Computed values

formula  space group  method  Reuss lower bound on the bulk modulus at T = 300 K from GGA-PBEsol [GPa]
BaAu4Sn12  Im-3, #204  PBEsol, Reuss's bound at 300 K  65
ThRu2P2  P-3m1, #164  PBEsol, Reuss's bound at 300 K  177.3